First-principles data

Crystal; Space group; System; Method; Remark; Result; measured
TiSn3S3Se5; P3m1; +1.6% uniaxial strain along [1-100]; LDA (VWN); doubtful: the cells may differ in a second way, such as a distortion that only some of them made, so their differences needn't come from the stated change; calculated direct gap Eg,dir 0.352 eV; -
ordered Sc₀.₅Al₀.₅N; P4/mmm; pressurized to 6 GPa; DFT (r2SCAN); -; volume per atom 9.8 A^3/atom; -
CoPdNi₄; P3m1; -; PBEsol+SOC; -; net spin moment 0.75 μB/atom; -
Ga₅N₄As; Imm2; -; PET-OMat-S (machine-learned potential); -; bulk modulus K 129 GPa; -
NiAg₂; I4/mmm; -; PET-OMat-S (machine-learned potential); without LO-TO splitting; highest Γ-point phonon frequency 203 cm-1; -
In4PAs2Sb; R3m; -; DFT (r2SCAN); -; lowest Γ-point phonon frequency excluding acoustic modes (imaginary reported as negative) 31.63 cm-1; -
BaPbF2Br2; P4mm; -; DFT (LDA); -; calculated energy band gap 3.01 eV; -
TaVCr₄Ga₂; I4/mmm; -; DFT (r2SCAN); doubtful; volume per atom 14.1 A^3/atom; -
Ca₃MgPNI₂; Pm; -; PET-MAD-S 1.6+D3(BJ) (machine-learned potential); -; "G_VRH 24.53 GPa; aggregate Young's modulus Y (VRH) 62.05 GPa; νH 0.265; isotropic aggregate VP 4.512 km s⁻¹; transverse sound velocity vt of the polycrystalline aggregate 2.552 km s⁻¹; ΘD (elastic) 291.2 K"; -
Ti₂InC; P6₃/mmc; -2.25% uniaxial deformation along [0001]; r2SCAN-L; -; calculated energy band gap 0.00 eV; unstrained Ti2InC (P63/mmc): band gap = 0 eV (a metal, no gap)
BaTiTa₂O₈; P-3m1; -; DD-r2SCANH; -; calculated energy band gap 5.91 eV; -
ordered NaBr₀.₂₅Cl₀.₇₅; Amm2; -; PBEsol+D3(BJ)+SOC; -; calculated energy band gap 4.30 eV; -
ordered BaTe₀.₂₅S₀.₇₅; Pm-3m; -; DFT-PBEsol; -; "lattice thermal conductivity at 300 K, averaged over x, y and z 2.768 W m-1 K-1; isotropic average of the lattice thermal conductivity tensor at 300 K in the absence of isotopic disorder 2.778 W m-1 K-1"; -
VMo₂TaS₈; Pmm2; -; r2SCAN+D3(BJ); -; density of electronic states g(E) within roughly 0.4 eV on either side of the Fermi level 0.468 states/eV per atom; -
magnesium metaphosphate; P-31m; -; MS-PBEl; -; volume per atom 8.9 A^3/atom; -
zinc-blende gallium antimonide; -; (110) plane strained biaxially by +3%, remaining dimensions unchanged; DFT (r2SCAN); -; "mean NN distance 2.695 angstrom; shortest Ga–X distance (X in the first shell) 2.695 angstrom; longest Ga–neighbour distance in the first coordination sphere 2.722 angstrom"; -
ordered Cs₀.₅Na₀.₅MgAs₀.₇₅P₀.₂₅; I4mm; pressurized to 2 GPa; DFT-PBEsol; -; lowest Γ-point phonon frequency excluding acoustic modes (imaginary reported as negative) 59.27 cm-1; -
Ga2AlSb2As; Imm2; -; LMBJ; -; directionally averaged hole effective mass (harmonic mean) 0.174 m_0; -
SrLaPd₂; P4/mmm; -; WC; -; ΔHf -0.70 eV/atom; -
ordered Mg₀.₅Cd₀.₅O; Pmmn; -; hybrid DFT (HSE06); doubtful: it includes the strain energy of another functional's geometry; total energy with respect to the R-3m structure 9.63 meV per atom; -
C₂BiO₃; C2/m; -; DFT (LDA); doubtful: it includes the strain energy of another functional's geometry; ΔHf -1.00 eV/atom; -
SnSSe; I4₁md; +1.5% uniaxial deformation along [110]; DFT-PBEsol; -; "energy relative to the unstrained structure 0.762 meV per atom; uniaxial stress (+ tensile, − compressive) 0.666 GPa"; -
Lu₂Mn₃Fe; R-3m; -; DFT-PBEsol; -; "density of electronic states g(E) within roughly 0.2 eV on either side of the Fermi level 1.084 states/eV per atom; DOS spin polarization near EF 30.32 %; C11 119.4 GPa; C12 128.7 GPa; C13 110.7 GPa; C33 244.0 GPa"; -
Y₂Ni₃P₄; P-4m2; -; DFT-PBEsol; -; "density of electronic states g(E) within roughly 0.2 eV on either side of the Fermi level 0.312 states/eV per atom; G_VRH 91.97 GPa; aggregate Young's modulus Y (VRH) 228.7 GPa; C11 264.8 GPa; C12 79.65 GPa; C13 99.58 GPa"; -